rutile-type palladium difluoride, rutile-type starting structure; LDA; DOS within ~0.2 eV of EF: 0.774 states/eV per atom